DFT results

SnPd5Y (P4/mmm) by PBEsol → phonon-limited resistivity at 300 K 7 μΩ cm
Zr2CAs (P63/mmc), using the Ti2CAs cell parameters by r2SCAN → phonon-limited resistivity at 300 K 28 μΩ cm
Nb3Ta2Zr (P4/mmm) by r2SCAN (remark: doubtful) → phonon-limited resistivity at 300 K 50 μΩ cm
LiY2Si2 (P4/mbm), using the Y2IrSi2 cell parameters by r2SCAN → phonon-limited resistivity at 300 K 31 μΩ cm